Task: estimate the rev-vdW-DF2 result for the reaction cyclo[C(CH2CH3)CH2CH2CHCHCH]* → cyclo[C(CH2CH3)CH2CHCHCHCH]* + H* on Ru(10-15) (remark: this method missed its lab check).
Answer: activation barrier relative to the adsorbed reactant 0.26 eV and transition-state level on the energy profile, with the gas-phase reactant as zero -2.91 eV

Q: What does rev-vdW-DF2 give for *CH2CH(CH2)O → *CH2CHCH2 + *O over Mo(111) (remark: this method missed its lab check)?
A: The activation barrier relative to the adsorbed reactant is 0.37 eV.